Ba$_{3}$SrO$_{4}$ (Pm$\bar{3}$m) was studied in DSH, where its calculated band gap E$_{g}$ equals 4.9 eV.
Within HSE06, InGa$_{3}$N$_{3}$Sb (P3m1) is found to have a calculated band gap E$_{g}$ of 0.0 eV.
Within PBEsol+D3(BJ), In$_{3}$Ga$_{2}$P$_{2}$Sb$_{3}$ (C2) (+1.6% biaxial strain in (010), no Poisson relaxation) is found to have a calculated band gap E$_{g}$ of 0.0 eV.
ScMg$_{6}$Y (P4/mmm) was studied in PBEsol, where its calculated band gap E$_{g}$ equals 0.0 eV.
SrSnBr$_{4}$ (P2/m) was studied in LDA (VWN), where its calculated band gap E$_{g}$ equals 2.4 eV.
Sr2Sc2O5 (C2/m) was studied in evGW0@r²SCAN, where its calculated band gap E$_{g}$ equals 5.6 eV.
Within TM, Sc2InYN4 (Cmmm) is found to have a calculated band gap E$_{g}$ of 0.8 eV.
CaF$_{2}$ (P$\bar{6}$2m) was studied in DD-RSH-CAM+SOC, where its calculated band gap E$_{g}$ equals 13.4 eV. As measured, CaF2 (Fm-3m) has a band gap of 11.8 eV.